DFT results

Crystal & Space group & Case & Theory & Remark & net spin moment [μB per atom] \\
\hline
AgTiZr & - & (101)-cut slab, ≈10 Å thick, Ag → Zn substitution at the outermost Ag sites & BEEF-vdW & - & 0.14 \\
Pt4NiAg & P4/mmm & (110) surface, 5.8 Å film & DFT-r2SCAN & - & 0.30 \\
Cd2EuSb2 & P-3m1, trigonal & (10-11) surface plane, film thickness 10.7 Å & DFT (LDA) & - & 1.39 \\
IrFe$_{5}$ & Cmmm, no. 65 & - & DFT-HSE06 & - & 2.58 \\
FeMnCaSi$_{2}$ (100) & I$\bar{4}$m2, no. 119 & thickness t = 5.8 Å & DFT-r2SCAN & - & 1.02 \\
Cr$_{2}$TiS$_{6}$ & C2/m, no. 12 & - & HISS & - & 0.49 \\
IrRb$_{4}$O$_{4}$ & C2/m, no. 12 & - & DFT (LDA) & - & 0.33 \\
ZnCo$_{4}$ & I4/m, no. 87 & - & DFT-PBEsol & - & 1.19 \\
CuEuOSe & P4/nmm, no. 129 & - & DFT-HSE06 & - & 1.50 \\
TiPt2Al4 & R-3m & (10-11) surface, 10.9 Å film & HSE12s & - & 0.15 \\
MnGa3 & P42/mnm & (100) surface, 15.4 Å film & DFT-r2SCAN & doubtful & 0.46 \\
CuK$_{2}$O$_{2}$ & - & (110)-cut slab, thickness ≈ 11 Å, indices referred to the ordered cell, Hg substituted for the outermost Cu & DFT-PBEsol & - & 0.10 \\